DFT results

DFT (PBEsol) predicts that the (100) surface of stishovite (SiO2) (P42/mnm) (18.9 Å film) has a surface energy of 1.31 J/m2. In the lab, SiO2 (amorphous) shows a mean surface energy of 0.259 J/m² (296 K, surface in air, HF solution calorimetry).

DFT (LDA) predicts that the (0 0 1) facet of reidite (ZrSiO₄) (I4₁/a, no. 88) (10.6 Å slab) (remark: doubtful: it includes the strain energy of another functional's geometry) has a surface energy of 1.40 J/m2.

PET-OMAD-S (machine-learned potential) gives the (110) surface of Si2N2O (Cmc21) (9.4 Å film) a surface energy of 1.92 J/m2.

WC gives the GaPt₂Sb(1 0 0) surface (Pmn2₁, no. 31) (7.6 Å slab) (remark: doubtful: it includes the strain energy of another functional's geometry) a surface energy of 1.29 J/m2.